Simulation summary

- rhombohedral AlIn6Sb7 (space group R3m): PET-OMat-S (machine-learned potential) formation energy -0.11 eV/atom
- rhombohedral CdF6Pb (space group R-3): DFT (LDA) (remark: doubtful: it includes the strain energy of another functional's geometry) formation energy -2.19 eV/atom
- Mg2Rh3In (space group Cmmm): BEEF-vdW formation energy -0.52 eV/atom
- trigonal AsCuSe (space group P-3m1): PET-OMat-S (machine-learned potential) formation energy -0.07 eV/atom
- InGa2B2P5 (space group R3m): optB88-vdW (remark: doubtful: it includes the strain energy of another functional's geometry) formation energy -0.07 eV/atom
- rhombohedral AlCZr2 (space group R3m): DFT (PBEsol) formation energy -0.69 eV/atom
- orthorhombic MoN2Ta (space group Pmm2): BLYP (remark: doubtful: it includes the strain energy of another functional's geometry) formation energy -0.85 eV/atom
- Hg3PClI2 (space group Pm): PET-MAD-S 1.6 (machine-learned potential) formation energy -0.42 eV/atom
- orthorhombic ClHI2Rb4 (space group Cmmm): DFT (r2SCAN) formation energy -1.47 eV/atom
- NiCrF6 (space group R-3): DFT (r2SCAN) formation energy -2.58 eV/atom
- Ti2AuH2 (space group I4/mmm): hybrid DFT (HSE06) formation energy -0.44 eV/atom
- rhombohedral BiI6Li2Na (space group R3): AM05 formation energy -0.97 eV/atom
- tetragonal Ag2LiS4Sb (space group I-4): hybrid DFT (HSE06) formation energy -0.45 eV/atom
- tetragonal BaHHgSb (space group P4/nmm): hybrid DFT (HSE06) formation energy -0.57 eV/atom
- orthorhombic C3Ti2Zr (space group Immm): DFT (PBEsol) formation energy -0.86 eV/atom
- orthorhombic CLa4S2 (space group Cmmm): r²SCAN+SOC formation energy -1.50 eV/atom
- triclinic ordered Mg0.5Cd0.5Se (space group P1): DFT (PBEsol) formation energy -0.84 eV/atom
- hexagonal Al3IrY3Zn2 (space group P-62m): DFT (r2SCAN) formation energy -0.70 eV/atom
- Sn2GeSi (space group Pmm2): AM05 formation energy 0.12 eV/atom
- In3GaAlAs2Sb3 (space group Cm): MACE-MPA-0+D3(BJ) (machine-learned potential) formation energy -0.12 eV/atom
- Heusler MnNi2Sb (space group Fm-3m): DFT (r2SCAN) formation energy -0.20 eV/atom
- Al3GaP2Bi2 (space group C2): PBEsol+D3(BJ) formation energy -0.12 eV/atom
- rhombohedral Pb3S5Zn2 (space group R3m): MS-PBEl (remark: doubtful: it includes the strain energy of another functional's geometry) formation energy -0.48 eV/atom
- orthorhombic ordered Ti3Te0.5Se1.5 (space group Amm2): rVV10 formation energy -0.77 eV/atom
- KNaAg2Te2 (space group P-3m1): DFT (PBEsol) formation energy -0.56 eV/atom
- trigonal CaH6LaNa (space group P3): DFT (r2SCAN) formation energy -0.59 eV/atom
- orthorhombic BaO6PdPt2 (space group Cmmm): optB88-vdW formation energy -1.20 eV/atom
- SrScIr4 (space group F-43m): DFT (r2SCAN) formation energy -0.51 eV/atom
- rhombohedral O8Sb2Sr3 (space group R-3m): DFT (PBEsol) formation energy -2.15 eV/atom
- monoclinic MgPt2Si2 (space group C2/m): r²SCAN-L (remark: doubtful: it includes the strain energy of another functional's geometry) formation energy -0.61 eV/atom
- cubic CoMn3 (space group Pm-3m): r²SCAN+rVV10 (remark: doubtful) formation energy 0.42 eV/atom
- AgAuIn2Bi2 (space group F222): PET-MAD-S 1.6 (machine-learned potential) formation energy 0.01 eV/atom